First-principles data

1. CrSi2 in Fm-3m: PBE E_form 0.18 eV/atom [experiment: CrSi2 (P6222): formation enthalpy -77.3 kJ/mol, or -0.267 eV/atom (298 K)]
2. ordered In0.5Ga0.25Al0.25O in P-3m1: PBEsol bulk modulus 153 GPa
3. KNbO3 in Amm2: GW (G0W0@PBE) calculated band-gap energy 3.57 eV
4. SnSrTi2O6 in Amm2: TPSS (remark: doubtful) electron band mass 1.35 mₑ
5. ordered Ba0.5Ca0.5Zr0.5Ti0.5O3 in F-43m: rSCAN (remark: doubtful: it includes the strain energy of another functional's geometry) E_form -3.47 eV/atom
6. RuCo2NiSi8 in Pmmm, under +3.6% shear between [010] and [100]: PET-OMat-S (machine-learned potential) elastic strain energy 3.528 meV atom⁻¹, shear stress σ_s 2.318 GPa
7. InSe in I4/mcm: LAK cell volume per atom 31.1 Å^3/atom
8. Tl2BiSbTe4 in C2/m: r²SCAN (remark: doubtful: it includes the strain energy of another functional's geometry) E_form -0.29 eV/atom
9. WO2F2 in Pmc21, +1% isotropic strain within the (100) plane: rev-vdW-DF2 elastic strain energy 1.612 meV atom⁻¹, average in-plane stress (tensile positive) 1.720 GPa
10. ordered Sn0.625Ge0.375O in P4mm, ordered, space group P4mm, 33% unlike pairs: SevenNet-l3i5 (machine-learned potential) (remark: doubtful: it includes the strain energy of another functional's geometry) E_form -1.18 eV/atom
11. cubic perovskite BiAlO3 in Pm-3m: PBE+D3(BJ) theoretical density 8.830 g/cm^3, average nearest-neighbor distance 2.039 Å, cell length a 3.766 Å, shortest interatomic distance involving Bi 2.663 Å [experiment: BiAlO3 (perovskite, R3c): density 8.201 g/cm³ (from unit-cell volume)]
12. WMoTe4 in P-6m2: GW (G0W0@PBE) calculated minimum direct band gap 1.316 eV
13. ordered W0.75Mo0.25Se0.5Te1.5 in Pm, +1% isotropic strain within the (001) plane: PBE+D3(BJ) distance from tellurium to the furthest atom in its first coordination sphere 2.834 Å, (001) out-of-plane strain -1.389 %
14. Eu7F12Cl2 in P-6: PBE+U cell volume per atom 16.9 Å^3/atom
15. CuAs2O4 in P42/mbc: r²SCAN calculated band-gap energy 1.59 eV
16. nitratine (NaNO3) in R-3c: r²SCAN (remark: doubtful) hole effective mass (harmonic mean over directions) 6.780 mₑ
17. As2Te3, freestanding sheet, +1.5% uniaxial strain along the shortest lattice vector, other dimensions fixed: PET-MAD-S 1.6+D3(BJ) (machine-learned potential) (remark: without LO-TO splitting) ω_max(Γ) 210 cm⁻¹
18. Sr6GaN5 in P63/mcm: optB88-vdW (remark: doubtful: it includes the strain energy of another functional's geometry) E_form -1.07 eV/atom
19. SnSi3 in Fmm2, +3% uniaxial strain along [001], other dimensions held: SCAN (remark: doubtful: so small a gap may close between the k-points) calculated band-gap energy 0.09 eV
20. B2NSb in C2/m: PET-MAD-S 1.6 (machine-learned potential) (remark: doubtful: it includes the strain energy of another functional's geometry) E_form 0.17 eV/atom
21. TiHf2NbC4 in C2/m, -1.6% isotropic strain within the (100) plane: PET-OMat-S (machine-learned potential) elastic strain energy 9.576 meV atom⁻¹, average in-plane stress (tensile positive) -8.452 GPa
22. L10 TiGa: r²SCAN electronic DOS in a window of about ±0.2 eV centered on the Fermi energy 0.615 states/eV per atom, average Fermi velocity 4.714 10⁵ m/s
23. Ti2MnFe in P4/mmm: PBE longitudinal sound velocity v_l (polycrystalline) 6.684 km s⁻¹, polycrystalline shear wave velocity 3.578 km s⁻¹, elastic-constant Debye temperature T_D 504.8 K
24. chalcopyrite AgAlSe2, P = 3 GPa: PBE relative volume change -4.909 %